| Crystal | Symmetry | System | Theory | Remark | Mean atomic volume [Å³ per atom] |
|---|---|---|---|---|---|
| Ge7 Si6 Sn3 | R3m | - | r²SCAN | - | 23.9 |
| Ir3 Mn1 Nb2 | Cmmm | 120° magnetic spiral | r²SCAN | doubtful | 15.2 |
| In1 O3 Sc1 | Pmn21 | - | r²SCAN | - | 11.1 |
| Cl5 Ga1 Na4 | C2/m | biaxial ε_∥ = -2%, (001) plane | SevenNet-l3i5 (machine-learned potential) | - | 23.7 |